DFT results

| crystal | symmetry | system | method | remark | result |
|---|---|---|---|---|---|
| CsK | Pm-3m | - | DFT-LDA | doubtful: it includes the strain energy of another functional's geometry | energy of mixing from Cs and K in the Im-3m structure 2.859 meV/atom |
| Ni2GeSi | Pmc21, #26 | - | DFT (PBEsol) | - | formation energy -0.47 eV/atom |
| ZrTiO4 (zirconium titanate) | Pc, #7 | (010) facet, 5.0 Å film | DFT (PBEsol) | - | surface energy 0.83 J/m2 |
| W2MoSi6 | C222, #21 | - | DFT (PBEsol) | - | lowest optical phonon at the zone centre (negative if imaginary) 155.6 cm⁻¹ |